First-principles data

AuGa6Ru5 (Immm, orthorhombic) was studied in PBEsol, where its DOS within ~0.4 eV of EF equals 0.497 states/eV per atom.